{"compound": "clean Ge(001) 2×1", "system": "reaction Si2H6(g) → Si2H5* + H* (dissociative adsorption) at the two atoms of one dimer (bare Ge and bare Ge), 2.56 nm² surface cell", "method": "HSE06-D3(BJ)//r²SCAN+rVV10", "remark": "not checked against measurements", "adsorption energy before reaction (negative if bound) [eV]": -0.75, "reaction energy (from the separated reactants to the product) [eV]": -1.95}
{"compound": "unpassivated clean GaN(101̄0) surface", "system": "reaction AlCl3(g) → AlCl2* + Cl* (dissociative adsorption; AlCl2 goes to the N atom and Cl to the Ga atom) at two top atoms that surface each other across a trough (bare Ga and bare N), 1.32 nm² surface cell", "method": "ωB97M-V//r²SCAN+rVV10", "remark": "not checked against measurements", "adsorption energy before reaction (negative if bound) [eV]": -3.54, "reaction energy (from the separated reactants to the product) [eV]": -3.40}
{"compound": "amorphous SiO2 with 4.1 OH per nm²", "system": "etch step (*O)SiF3 + H2O(g) → *OH + SiF3(OH)(g) (H2O breaking the last Si-O back bond; once the site has reacted with 1 HF), at a site where one Si atom starts bonded to F at 1.56, F at 1.57, F at 1.57, O at 1.59 Å, 1.45 nm² cell", "method": "ωB97M-V//r²SCAN+rVV10", "remark": "not checked against measurements; one patch of a glass that a learned potential made; one site of one small amorphous model; the surface is metastable, as it has a lower form", "adsorption energy before reaction (negative if bound) [eV]": -0.75, "reaction energy (from the separated reactants to the separated products) [eV]": 0.34, "reaction energy (from the separated reactants to the separated products, at the best site found) [eV]": 0.22, "reaction energy (from the separated reactants to the adsorbed products, before desorption) [eV]": -0.57, "desorption energy of the gaseous product [eV]": 0.91}
{"compound": "H-terminated Si(100)-(2×1), one H per dimer atom", "system": "etch step (*Si)2(*SiH)SiH + HF(g) → (*Si)2SiHF + *SiH2 (HF breaking the Si-Si dimer bond), 1.18 nm² surface cell", "method": "HSE06-D3(BJ)//r²SCAN+rVV10", "remark": "not checked against measurements", "adsorption energy before reaction (negative if bound) [eV]": -0.19, "reaction energy (from the separated reactants to the product) [eV]": -1.08}
{"compound": "(100) surface of Si₀.₅Ge₀.₅ in the 2×1 reconstruction with one H at each end of every dimer", "system": "etch step (*GeH)(*Si)2SiH + H2O(g) → (*Si)2SiH(OH) + *GeH2 (H2O breaking the Si-Ge dimer bond), target Si bound before the step to H at 1.49 Å, Ge at 2.46 Å and two Si neighbours at 2.35 and 2.36 Å, 2.46 Å bond severed, in-plane cell area 1.22 nm²", "method": "HSE06-D3(BJ)//r²SCAN+rVV10 with a ωB97M-V cluster correction", "remark": "not checked against measurements; one random arrangement of the alloy", "adsorption energy before reaction (negative if bound) [eV]": -0.19, "reaction energy (from the separated reactants to the product) [eV]": -0.77}
{"compound": "hydroxylated β-Ga₂O₃(010) with 5.8 terminal and 5.8 bridging OH/nm²", "system": "reaction O-GaEt2* + H2O → O-GaEt(OH)* + C2H6 (co-reactant's ligand exchange; following O-H* + GaEt3 → O-GaEt2* + C2H6; the grafted Ga is bonded to one O and one OH of the surface), 1.37 nm² surface cell", "method": "rev-vdW-DF2//r²SCAN+rVV10", "remark": "not checked against measurements", "adsorption energy before reaction (negative if bound) [eV]": -0.72, "reaction energy (from the separated reactants to the separated products) [eV]": -1.07, "reaction energy (from the separated reactants to the separated products, at the best site found) [eV]": -1.62, "reaction energy (from the separated reactants to the adsorbed products, before desorption) [eV]": -1.22, "desorption energy of the gaseous product [eV]": 0.15}
{"compound": "clean a-InGaZnO₄ surface", "system": "etch step COF2(g) → COF (on 1 Ga and 1 O) + F (on 2 Zn) (COF2 breaking its C-F bond), 1.16 nm² surface cell", "method": "rev-vdW-DF2//r²SCAN+rVV10", "remark": "not checked against measurements; one patch of a glass that a learned potential made; the path starts from an adduct", "adsorption energy before reaction (negative if bound) [eV]": -1.01}
{"compound": "bare surface of amorphous Al₂O₃", "system": "reaction HfCl4 → HfCl3* + Cl* (dissociative adsorption), 1.11 nm² supercell", "method": "rev-vdW-DF2//r²SCAN+rVV10", "remark": "not checked against measurements; one patch of a glass that a learned potential made", "adsorption energy before reaction (negative if bound) [eV]": -2.85, "reaction energy (from the separated reactants to the product) [eV]": -2.99}
{"compound": "fluorinated wurtzite ZnO(10-10), with 11.9 F per nm²", "system": "etch step *ZnF2 + HF(g) → *ZnF2-F + H (on 1 O) (HF splitting its H-F bond), 1.34 nm² cell", "method": "HSE06-D3(BJ)//r²SCAN+rVV10", "remark": "not checked against measurements; the surface is metastable, as it has a lower form", "adsorption energy before reaction (negative if bound) [eV]": -0.43, "reaction energy (from the separated reactants to the product) [eV]": -0.80}
{"compound": "H-passivated Si(001)-2×1, except at the reaction site, with a single subsurface C atom just below that site", "system": "reaction SiH2Cl2(g) → SiH2Cl* + Cl* (dissociative adsorption) at the two atoms of one dimer (bare Si and bare Si), 2.36 nm² surface cell", "method": "r²SCAN+rVV10", "remark": "not checked against measurements", "adsorption energy before reaction (negative if bound) [eV]": -0.44, "reaction energy (from the separated reactants to the product) [eV]": -2.50}
{"compound": "AlN(101̄0) with full NH₂ coverage of the surface Al sites and full H coverage of the surface N sites (one per site)", "system": "reaction N-H* + Sn(NMe2)4 → N-Sn(NMe2)3* + HNMe2 (first ligand exchange), 0.93 nm² surface cell", "method": "ωB97M-V//r²SCAN+rVV10", "remark": "not checked against measurements", "adsorption energy before reaction (negative if bound) [eV]": -0.94, "reaction energy (from the separated reactants to the separated products) [eV]": -0.49, "reaction energy (from the separated reactants to the separated products, at the best site found) [eV]": -0.85, "reaction energy (from the separated reactants to the adsorbed products, before desorption) [eV]": -0.66, "desorption energy of the gaseous product [eV]": 0.17}
{"compound": "β-Si₃N₄(0001), surface coverage 6.0 NH₂ nm⁻² and 6.0 NH nm⁻²", "system": "reaction Hf-N-H* + WF6 → Hf-N-WF5* + HF (next cycle's ligand exchange; following N-H* + HfCl4 → N-HfCl3* + HCl and then N-HfCl3* + NH3 → N-HfCl2(NH2)* + HCl and then N-HfCl2(NH2)* + NH3 → N-HfCl(NH2)2* + HCl and then N-HfCl(NH2)2* + NH3 → N-Hf(NH2)3* + HCl; the grafted Hf is bonded to one N and two NH2 of the surface), 1.50 nm² surface cell", "method": "r²SCAN+rVV10", "remark": "not checked against measurements", "adsorption energy before reaction (negative if bound) [eV]": -1.86}
{"compound": "hydroxylated hexagonal La2O3(0001), with 10.0 OH per nm²", "system": "reaction O-H* + Hf(NEtMe)4 → O-Hf(NEtMe)3* + HNEtMe (first ligand exchange), 1.20 nm² cell", "method": "r²SCAN+rVV10", "remark": "not checked against measurements", "adsorption energy before reaction (negative if bound) [eV]": -1.97, "reaction energy (from the separated reactants to the separated products) [eV]": -2.36, "reaction energy (from the separated reactants to the separated products, at the best site found) [eV]": -2.53, "reaction energy (from the separated reactants to the adsorbed products, before desorption) [eV]": -2.80, "desorption energy of the gaseous product [eV]": 0.43}
{"compound": "clean GaAs(001)-c(4×4)β", "system": "reaction Zn(C2H5)2(g) → ZnC2H5* + C2H5* (dissociative adsorption) at the two atoms of one dimer (bare As and bare As), the dimer is the middle one of its block, 1.28 nm² cell", "method": "RPBE//r²SCAN+rVV10", "remark": "not checked against measurements", "adsorption energy before reaction (negative if bound) [eV]": 0.43}
{"compound": "H-covered diamond(111)", "system": "reaction H(g) + H* → H2(g) (abstraction by a radical) at a surface C atom, 0.88 nm² surface cell", "method": "rev-vdW-DF2//r²SCAN+rVV10", "remark": "not checked against measurements", "adsorption energy before reaction (negative if bound) [eV]": -0.14, "reaction energy (from the separated reactants to the separated products) [eV]": -0.31, "reaction energy (from the separated reactants to the adsorbed products, before desorption) [eV]": -0.38, "desorption energy of the gaseous product [eV]": 0.07}
{"compound": "hydroxylated m-HfO₂(1̄11) (2.3 terminal OH nm⁻², 2.3 bridging OH nm⁻²)", "system": "reaction (O)2Hf(NMe2)2* + H2O → (O)2Hf(NMe2)(OH)* + HNMe2 (co-reactant's ligand exchange; following O-H* + Hf(NMe2)4 → O-Hf(NMe2)3* + HNMe2 and then O-H* + O-Hf(NMe2)3* → (O)2Hf(NMe2)2* + HNMe2; the grafted Hf is bonded to four O of the surface), 1.31 nm² surface cell", "method": "HSE06-D3(BJ)//r²SCAN+rVV10", "remark": "not checked against measurements", "adsorption energy before reaction (negative if bound) [eV]": -1.43, "reaction energy (from the separated reactants to the separated products) [eV]": -0.38, "reaction energy (from the separated reactants to the adsorbed products, before desorption) [eV]": -1.60, "desorption energy of the gaseous product [eV]": 1.22}
{"compound": "hydroxylated (001) surface of anatase TiO₂, bearing 4.7 terminal OH groups per square nanometre", "system": "reaction OH* + EtSH → SEt* + H2O (surface group's replacement), 1.28 nm² surface cell", "method": "r²SCAN+rVV10", "remark": "not checked against measurements", "adsorption energy before reaction (negative if bound) [eV]": -0.68, "reaction energy (from the separated reactants to the separated products) [eV]": 0.32, "reaction energy (from the separated reactants to the adsorbed products, before desorption) [eV]": -0.13, "desorption energy of the gaseous product [eV]": 0.45}
{"compound": "clean Si₀.₇₅Ge₀.₂₅(001)-(2×1) strained to Si (−1.0%)", "system": "reaction SiH2Cl2(g) → SiHCl2* + H* (dissociative adsorption; SiHCl2 goes to the Ge atom and H to the Si atom) at the two atoms of one dimer (bare Si and bare Ge), 2.36 nm² surface cell", "method": "HSE06-D3(BJ)//r²SCAN+rVV10", "remark": "not checked against measurements; one random arrangement of the alloy", "adsorption energy before reaction (negative if bound) [eV]": -0.64, "reaction energy (from the separated reactants to the product) [eV]": -2.26}